Calculations on a La8PdTa7O31F(0 1 0) slab (P1) with DFT (r2SCAN) yield a specific surface energy of 1.25 J/m^2.
Calculations on the (310) surface of ScTa3C3 (I4132) with DFT-PBEsol yield a specific surface energy of 2.89 J/m^2.